Calculated properties

Within HSE06, AgIn4 [I4/m] (remark: doubtful: it includes the strain energy of another functional's geometry) is found to have a formation energy of 0.04 eV/atom.
Within rev-vdW-DF2, monoclinic Ga3In5S3Se5 [#8] is found to have a formation energy of -0.54 eV/atom.
orthorhombic FeGaV2 [#40] was studied in PET-OMat-S (machine-learned potential), where its formation energy equals -0.20 eV/atom.
Within PET-OMat-S (machine-learned potential), Zr2Sn [P63/mmc] is found to have a formation energy of -0.47 eV/atom.
Within PBEsol, monoclinic Au2Mg3Zn4 [#12] is found to have a formation energy of -0.26 eV/atom.
monoclinic Al4Ga2N5P [#5] was studied in optB88-vdW (remark: doubtful: it includes the strain energy of another functional's geometry), where its formation energy equals -0.77 eV/atom.
Within SevenNet-l3i5 (machine-learned potential), tetragonal CoW2 [#140] is found to have a formation energy of -0.11 eV/atom.
Within r²SCAN+D3(BJ), InRhBr6 [C2] is found to have a formation energy of -1.00 eV/atom.